Computed values

Calculations on KTl3Cl4 in Cmmm with r²SCAN+SOC yield a valence-band spin splitting of 0.00 meV, a k-linear spin-splitting coefficient of the valence band of 0.00 eV Å, a spin-orbit-induced spin splitting in the conduction band of 0.00 meV and a conduction-band spin-splitting coefficient α of 0.00 eV Å.

Calculations on monoclinic KPbAcO3 in P21/m with r²SCAN+SOC yield a valence-band spin splitting of 0.00 meV, a k-linear spin-splitting coefficient of the valence band of 0.00 eV Å, a spin-orbit-induced spin splitting in the conduction band of 0.00 meV and a conduction-band spin-splitting coefficient α of 0.00 eV Å.

With r²SCAN+SOC, we obtain for SrTeSe2 in Pm a valence-band spin splitting of 130 meV and a spin-orbit-induced spin splitting in the conduction band of 120 meV.

With r²SCAN+SOC, we obtain for AcCd3P3 in P63/mmc a valence-band spin splitting of 0.00 meV, a k-linear spin-splitting coefficient of the valence band of 0.00 eV Å, a spin-orbit-induced spin splitting in the conduction band of 0.00 meV and a conduction-band spin-splitting coefficient α of 0.00 eV Å.